Computed values

Within r2SCAN, Co4MnSe8 (F-43m) is found to have a total magnetic moment per atom of 0.23 μB/atom. Within r2SCAN, Ti8Si (Fmmm) is found to have a total magnetic moment per atom of 0.06 μB/atom. Within r2SCAN, B2 VTc is found to have a total magnetic moment per atom of 0.00 μB/atom. Within r2SCAN+rVV10, PtGa2SiS6 (P-4) is found to have a total magnetic moment per atom of 0.00 μB/atom.